When an O atom (bonded to 2 In and 1 Ga; 3.23 Å from the defect) at interstitial H (charge -1; as H on metal; nearest metals In at 1.8 Å, Ga at 1.9 Å, Zn at 2.5 Å, Zn at 3.2 Å and In at 3.3 Å) in amorphous In-Ga-Zn oxide (In:Ga:Zn = 2:1:3) is calculated with DFT-r2SCAN (remark: such values missed their lab check; a learned potential made the glass; usually not the lowest form at this charge; includes a lasting rearrangement of the glass), the oxygen-17 quadrupolar coupling C_Q is 3.27 MHz and the electric field gradient asymmetry parameter is 0.68.

We ran LAK on r2SCAN geometries on an O atom (bonded to 3 In; 2.21 Å from the defect) at an O vacancy holding two H (charge +2; as one H on metal and a hydroxyl; the missing O was bonded to 3 In; nearest metals In at 2.2 Å, In at 2.3 Å, In at 2.4 Å, In at 3.2 Å and In at 3.2 Å) in amorphous In2O3 (remark: such values missed their lab check; a learned potential made the glass) and found that its oxygen-17 quadrupolar coupling C_Q is 4.85 MHz.

When an O atom (bonded to 4 In; 3.48 Å from the defect) at an O vacancy (charge 0; the missing O was bonded to 4 In; nearest metals In at 1.9 Å, In at 2.2 Å, In at 2.3 Å, In at 2.7 Å and In at 3.9 Å) in amorphous In-Ga-Zn oxide (In:Ga:Zn = 4:1:1) is calculated with LAK on r2SCAN geometries (remark: such values missed their lab check; a learned potential made the glass), the oxygen-17 quadrupolar coupling C_Q is -3.36 MHz.

We ran DFT-r2SCAN on an O atom (bonded to 1 In and 3 Zn; 3.59 Å from the defect) at an O vacancy holding one H (charge -1; as H on metal; the missing O was bonded to 4 Zn; nearest metals Zn at 1.7 Å, Zn at 1.7 Å, Zn at 1.9 Å, Zn at 2.3 Å and Zn at 3.2 Å) in amorphous In-Zn-O with In:Zn = 1:2 (remark: such values missed their lab check; a learned potential made the glass; it may ionize in a larger cell; metals trap two of the electrons, and in HSE06 such forms are almost never as stable as charge +1) and found that its oxygen-17 quadrupolar coupling C_Q is 3.26 MHz and its electric field gradient asymmetry parameter is 0.78.

When an O atom (bonded to 4 Zn; 2.88 Å from the defect) at an O vacancy with one H 4.0 Å away (charge -1; as H on metal; the missing O was bonded to 4 Zn; the metals nearest to the vacant site are In at 1.9 Å, Zn at 2.0 Å, Zn at 2.0 Å, Zn at 2.0 Å and In at 3.2 Å) in amorphous In-Zn-O with In:Zn = 1:5 is calculated with LAK on r2SCAN geometries (remark: such values missed their lab check; a learned potential made the glass; it may ionize in a larger cell; metals trap two of the electrons, and in HSE06 such forms are almost never as stable as charge +1), the oxygen-17 quadrupolar coupling C_Q is -1.57 MHz.

We ran DFT-r2SCAN on an O atom (bonded to 3 In and 1 Ga at 1.90 to 2.39 Å) in amorphous In-Ga-O with In:Ga = 2:1 (defect-free, quenched sample 8) (remark: such values missed their lab check; a learned potential made the glass) and found that its oxygen-17 quadrupolar coupling C_Q is -3.40 MHz and its electric field gradient asymmetry parameter is 0.50.

When an O atom (bonded to 1 In, 1 Ga and 1 Zn; 2.69 Å from the defect) at interstitial H (charge -1; as H on metal; nearest metals Zn at 1.6 Å, In at 2.0 Å, Zn at 2.7 Å, Zn at 2.8 Å and Zn at 3.1 Å) in amorphous In-Ga-Zn oxide (In:Ga:Zn = 4:2:3) is calculated with HSE06 on r2SCAN geometries (remark: such values missed their lab check; a learned potential made the glass; usually not the lowest form at this charge; includes a lasting rearrangement of the glass; the sign means little, as η is near 1), the oxygen-17 quadrupolar coupling C_Q is 4.68 MHz.

We ran DFT-r2SCAN on an O atom (bonded to 2 In and 2 Zn; 3.55 Å from the defect) at an O vacancy holding two H (charge +2; as one H on metal and a hydroxyl; the missing O was bonded to 3 In and 1 Zn; nearest metals In at 2.1 Å, In at 2.1 Å, In at 2.6 Å, Zn at 2.9 Å and In at 3.2 Å) in amorphous In-Zn-O with In:Zn = 2:1 (remark: such values missed their lab check; a learned potential made the glass) and found that its oxygen-17 quadrupolar coupling C_Q is 2.57 MHz and its electric field gradient asymmetry parameter is 0.52.

We ran LAK on r2SCAN geometries on an O atom (bonded to 3 Ga; 2.83 Å from the defect) at an O vacancy with one H 2.8 Å away (charge -1; as H on metal; the missing O was bonded to 3 Ga; the metals nearest to the vacant site are Ga at 1.5 Å, Ga at 1.7 Å, Ga at 2.2 Å, Ga at 3.2 Å and Ga at 3.3 Å) in amorphous In-Ga-O with In:Ga = 1:5 (remark: such values missed their lab check; a learned potential made the glass; metals trap two of the electrons, and in HSE06 such forms are almost never as stable as charge +1) and found that its oxygen-17 quadrupolar coupling C_Q is 4.91 MHz.

When an O atom (neighbours Ga at 1.85 Å (which has 4 O), Ga at 1.95 Å (5 O), In at 2.10 Å (5 O); 2.66 Å from the defect) at an O vacancy (charge 0; the missing O was bonded to 3 In and 1 Ga; nearest metals Ga at 1.6 Å, In at 1.8 Å, In at 2.6 Å, In at 2.7 Å and Ga at 3.2 Å) in amorphous In-Ga-Zn-O (In:Ga:Zn = 1:4:1) is calculated with HSE06 on r2SCAN geometries (remark: such values missed their lab check; a learned potential made the glass), the oxygen-17 quadrupolar coupling C_Q is 3.09 MHz and the electric field gradient asymmetry parameter is 0.41.

When an O atom (bonded to 2 In and 1 Ga at 1.84 to 2.28 Å) in amorphous In-Ga-O with In:Ga = 1:2 (defect-free, quenched sample 6) is calculated with HSE06 on r2SCAN geometries (remark: such values missed their lab check; a learned potential made the glass), the oxygen-17 quadrupolar coupling C_Q is 5.10 MHz.

When an O atom (bonded to 2 In, 1 Ga and 1 Zn; 2.96 Å from the defect) at an O vacancy holding two H (charge 0; as two H on metals; the missing O was bonded to 1 In, 1 Ga and 2 Zn; nearest metals In at 2.1 Å, Zn at 2.1 Å, Zn at 2.1 Å, Ga at 2.5 Å and Zn at 3.4 Å) in amorphous In-Ga-Zn-O (In:Ga:Zn = 1:1:2) is calculated with LAK on r2SCAN geometries (remark: such values missed their lab check; a learned potential made the glass; the sign means little, as η is near 1), the oxygen-17 quadrupolar coupling C_Q is -2.33 MHz.